DFT results

formula & case & functional & remark & result \\
\hline
yttrium-doped wurtzite GaN (16.7% of cation sites) & (0001) film, +3% epitaxial strain, one Ga$_{40}$Y$_{8}$N$_{48}$ SQS supercell, single-domain state & DFT-r2SCAN & not checked against measurements & piezoelectric tensor element e33 1.80 C/m2; piezoelectric tensor element e31 -0.30 C/m2; piezoelectric tensor element e15 -0.14 C/m2; piezoelectric stress constant e$_{31}$,f of a clamped thin film -1.00 C/m2 \\
indium-doped wurtzite Al$_{0.75}$Sc$_{0.25}$N (16.7% of cation sites) & fully relaxed, single Al$_{28}$Sc$_{12}$In$_{8}$N$_{48}$ SQS, single domain & DFT (LDA) & not checked against measurements & piezoelectric tensor element e33 2.07 C/m2; piezoelectric tensor element e31 -0.71 C/m2; piezoelectric tensor element e15 -0.34 C/m2; piezoelectric stress constant e$_{31}$,f of a clamped thin film -1.83 C/m2 \\
polar orthorhombic (Pca21) ZrO$_{2}$ with La on 6.25% of the cation sites and Ta on 6.25% of the cation sites & coherently strained (001) film, 0% biaxial, disorder represented by one Zr$_{28}$La$_{2}$Ta$_{2}$O$_{64}$ quasirandom cell, single ferroelectric domain, 1-axis long, 3-axis parallel to the fluorite-referenced polarization & DFT-r2SCAN & not checked against measurements & piezoelectric tensor element e33 -1.69 C/m2; piezoelectric tensor element e31 -2.31 C/m2; piezoelectric tensor element e32 -1.86 C/m2; piezoelectric tensor element e15 -0.34 C/m2; piezoelectric tensor element e24 0.78 C/m2 \\
wurtzite Al0.67Sc0.33N with Zn on 4.17% of the cation sites and O on 4.17% of the anion sites & stress-free, one quasi-random Al30Sc16Zn2N46O2 cell, single domain & DFT-HSE06 & not checked against measurements & piezoelectric tensor element e33 2.91 C/m2; piezoelectric tensor element e31 -0.73 C/m2; piezoelectric tensor element e15 -0.22 C/m2; piezoelectric stress constant e$_{31}$,f of a clamped thin film -2.77 C/m2 \\
ZrO$_{2}$:Sc (Pca2₁, 18.8% cation-site substitution, 4.69% of O sites vacant for charge balance) & zero stress, single Zr$_{26}$Sc$_{6}$O$_{61}$ SQS, single domain, axis 1 ∥ long axis, axis 3 ∥ P (fluorite reference) & DFT-PBEsol & not checked against measurements; a more distorted form of the stress-free polar phase is lower; functionals disagree widely & piezoelectric tensor element e33 -0.37 C/m2 \\
wurtzite GaN with 16.7% Ca and 16.7% Hf on the cation sublattice & fully relaxed, single Ga$_{32}$Ca$_{8}$Hf$_{8}$N$_{48}$ SQS, single domain & DFT (LDA) & not checked against measurements & piezoelectric tensor element e33 1.51 C/m2; piezoelectric tensor element e31 -0.60 C/m2; piezoelectric tensor element e15 -0.32 C/m2; piezoelectric stress constant e$_{31}$,f of a clamped thin film -1.40 C/m2 \\
boron-doped wurtzite GaN (8.33% of cation sites) & (0001) film, 0% epitaxial strain, one Ga$_{44}$B$_{4}$N$_{48}$ SQS supercell, single-domain state & DFT-r2SCAN & not checked against measurements & piezoelectric tensor element e33 0.51 C/m2; piezoelectric tensor element e31 -0.35 C/m2; piezoelectric tensor element e15 -0.23 C/m2; piezoelectric stress constant e$_{31}$,f of a clamped thin film -0.47 C/m2 \\
Hf$_{0.5}$Zr$_{0.5}$O$_{2}$:Sn (Pca2₁, Sn on 6.25% of cation sites) & coherently strained (001) film, +2% biaxial, disorder represented by one Hf$_{15}$Zr$_{15}$Sn$_{2}$O$_{64}$ quasirandom cell, single ferroelectric domain, 1-axis long, 3-axis parallel to the fluorite-referenced polarization & DFT (LDA) & not checked against measurements & piezoelectric tensor element e33 -2.47 C/m2; piezoelectric tensor element e31 -2.97 C/m2; piezoelectric tensor element e32 -2.02 C/m2; piezoelectric tensor element e15 -0.52 C/m2; piezoelectric tensor element e24 0.49 C/m2 \\
wurtzite Al0.67Sc0.33N with In on 8.33% of the cation sites & stress-free, one quasi-random Al28Sc16In4N48 cell, single domain & r2SCAN+rVV10 & not checked against measurements & piezoelectric tensor element e33 2.35 C/m2; piezoelectric tensor element e31 -0.70 C/m2; piezoelectric tensor element e15 -0.27 C/m2; piezoelectric stress constant e$_{31}$,f of a clamped thin film -2.16 C/m2 \\
wurtzite AlN with 4.17% Be and 4.17% Hf on the cation sublattice & fully relaxed, single Al$_{44}$Be$_{2}$Hf$_{2}$N$_{48}$ SQS, single domain & DFT-HSE06 & not checked against measurements & piezoelectric tensor element e33 1.67 C/m2; piezoelectric tensor element e31 -0.59 C/m2; piezoelectric tensor element e15 -0.29 C/m2; piezoelectric stress constant e$_{31}$,f of a clamped thin film -1.14 C/m2 \\
noncentrosymmetric orthorhombic Pca2₁ polymorph of HfO$_{2}$ & biaxially strained (+1%) (111) film, monodomain state, direction 1 the long axis and direction 3 the polar axis, with P measured from fluorite & DFT-PBEsol & not checked against measurements & piezoelectric tensor element e33 -1.28 C/m2; piezoelectric tensor element e31 -1.85 C/m2; piezoelectric tensor element e32 -1.45 C/m2; piezoelectric tensor element e15 -0.30 C/m2; piezoelectric tensor element e24 0.68 C/m2 \\
boron-doped wurtzite GaN (16.7% of cation sites) & fully relaxed, single Ga$_{40}$B$_{8}$N$_{48}$ SQS, single domain & DFT (LDA) & not checked against measurements; functionals disagree widely & piezoelectric tensor element e33 -1.14 C/m2 \\
polar orthorhombic (Pca21) ZrO2 with Ge on 6.25% of the cation sites & (001) film at -1% biaxial strain, one quasi-random Zr30Ge2O64 cell, single domain, axis 1 the long one and 3 along the polarization as counted from fluorite & DFT (LDA) & not checked against measurements & piezoelectric tensor element e33 -1.72 C/m2; piezoelectric tensor element e31 -1.26 C/m2; piezoelectric tensor element e32 -2.06 C/m2; piezoelectric tensor element e15 -0.13 C/m2; piezoelectric tensor element e24 0.99 C/m2 \\
Ta,N-codoped polar orthorhombic ZrO$_{2}$ (Pca2₁) with Ta on 6.25% of cation sites and N on 3.12% of anion sites & zero stress, single Zr$_{30}$Ta$_{2}$O$_{62}$N$_{2}$ SQS, single domain, axis 1 ∥ long axis, axis 3 ∥ P (fluorite reference) & DFT-PBEsol & not checked against measurements & piezoelectric tensor element e33 -1.50 C/m2; piezoelectric tensor element e31 -1.78 C/m2; piezoelectric tensor element e32 -1.87 C/m2; piezoelectric tensor element e15 -0.33 C/m2; piezoelectric tensor element e24 0.82 C/m2 \\
wurtzite AlN with 16.7% Mg and 16.7% Ti on the cation sublattice & (0001) film, -2% epitaxial strain, one Al$_{32}$Mg$_{8}$Ti$_{8}$N$_{48}$ SQS supercell, single-domain state & r2SCAN+rVV10 & not checked against measurements & piezoelectric tensor element e33 1.34 C/m2; piezoelectric tensor element e31 -0.68 C/m2; piezoelectric tensor element e15 -0.37 C/m2; piezoelectric stress constant e$_{31}$,f of a clamped thin film -1.20 C/m2 \\
indium-doped wurtzite AlN (16.7% of cation sites) & (0001) film, -1% epitaxial strain, one Al$_{40}$In$_{8}$N$_{48}$ SQS supercell, single-domain state & DFT-PBEsol & not checked against measurements & piezoelectric tensor element e33 1.23 C/m2; piezoelectric tensor element e31 -0.67 C/m2; piezoelectric tensor element e15 -0.44 C/m2; piezoelectric stress constant e$_{31}$,f of a clamped thin film -1.04 C/m2 \\
polar orthorhombic (Pca21) ZrO2 with Ce on 12.5% of the cation sites & (111) film at 0% biaxial strain, one quasi-random Zr28Ce4O64 cell, single domain, axis 1 the long one and 3 along the polarization as counted from fluorite & DFT-r2SCAN & not checked against measurements & piezoelectric tensor element e33 -1.51 C/m2; piezoelectric tensor element e31 -1.76 C/m2; piezoelectric tensor element e32 -1.74 C/m2; piezoelectric tensor element e15 -0.22 C/m2; piezoelectric tensor element e24 0.73 C/m2 \\
gallium-doped wurtzite AlN (83.3% of cation sites) & fully relaxed, single Ga$_{40}$Al$_{8}$N$_{48}$ SQS, single domain & DFT-PBEsol & not checked against measurements & piezoelectric tensor element e33 0.84 C/m2; piezoelectric tensor element e31 -0.46 C/m2; piezoelectric tensor element e15 -0.31 C/m2; piezoelectric stress constant e$_{31}$,f of a clamped thin film -0.67 C/m2 \\
wurtzite AlN with Be on 4.17% of the cation sites and O on 4.17% of the anion sites & stress-free, one quasi-random Al46Be2N46O2 cell, single domain & DFT-HSE06 & not checked against measurements & piezoelectric tensor element e33 1.55 C/m2; piezoelectric tensor element e31 -0.54 C/m2; piezoelectric tensor element e15 -0.29 C/m2; piezoelectric stress constant e$_{31}$,f of a clamped thin film -0.98 C/m2 \\
polar orthorhombic (Pca21) Hf0.5Zr0.5O2 with Al on 12.5% of the cation sites, Ge on 6.25% of the cation sites and compensating vacancies on 3.12% of the O sites & stress-free, one quasi-random Hf13Zr13Al4Ge2O62 cell, single domain, axis 1 the long one and 3 along the polarization as counted from fluorite & DFT-PBEsol & not checked against measurements; the polar phase is strongly distorted & piezoelectric tensor element e33 -1.60 C/m2; piezoelectric tensor element e31 -1.68 C/m2; piezoelectric tensor element e32 -1.27 C/m2; piezoelectric tensor element e15 -0.26 C/m2; piezoelectric tensor element e24 0.29 C/m2 \\
polar orthorhombic (Pca21) ZrO2 with Y on 12.5% of the cation sites and compensating vacancies on 3.12% of the O sites, with the dopants clustered on neighbouring sites & stress-free, Zr28Y4O62 cell, single domain, axis 1 the long one and 3 along the polarization as counted from fluorite & DFT (LDA) & not checked against measurements; the polar phase is strongly distorted & piezoelectric tensor element e33 -0.22 C/m2; piezoelectric tensor element e31 0.51 C/m2; piezoelectric tensor element e32 -0.67 C/m2; piezoelectric tensor element e15 0.28 C/m2; piezoelectric tensor element e24 0.95 C/m2 \\
Hf$_{0.5}$Zr$_{0.5}$O$_{2}$:In (Pca2₁, 12.5% cation-site substitution, 3.12% of O sites vacant for charge balance) & zero stress, single Hf$_{14}$Zr$_{14}$In$_{4}$O$_{62}$ SQS, single domain, axis 1 ∥ long axis, axis 3 ∥ P (fluorite reference) & DFT-r2SCAN & not checked against measurements; functionals disagree widely & piezoelectric tensor element e33 -0.60 C/m2 \\
ZrO$_{2}$ (polar orthorhombic, Pca2_1) co-doped with La on 6.25% and Al on 6.25% of cation sites, with charge-compensating vacancies on 3.12% of the O sublattice & zero stress, single Zr$_{28}$La$_{2}$Al$_{2}$O$_{62}$ SQS, single domain, axis 1 ∥ long axis, axis 3 ∥ P (fluorite reference) & DFT-HSE06 & not checked against measurements; the polar phase is strongly distorted & piezoelectric tensor element e33 -1.15 C/m2; piezoelectric tensor element e31 0.34 C/m2; piezoelectric tensor element e32 -2.66 C/m2; piezoelectric tensor element e15 0.00 C/m2; piezoelectric tensor element e24 1.01 C/m2 \\
HfO$_{2}$:La (Pca2₁, 12.5% cation-site substitution, 3.12% of O sites vacant for charge balance) & coherently strained (001) film, -2% biaxial, disorder represented by one Hf$_{28}$La$_{4}$O$_{62}$ quasirandom cell, single ferroelectric domain, 1-axis long, 3-axis parallel to the fluorite-referenced polarization & r2SCAN+rVV10 & not checked against measurements; the polar phase is strongly distorted & piezoelectric tensor element e33 0.11 C/m2; piezoelectric tensor element e31 0.49 C/m2; piezoelectric tensor element e32 -0.96 C/m2; piezoelectric tensor element e15 0.52 C/m2; piezoelectric tensor element e24 1.04 C/m2 \\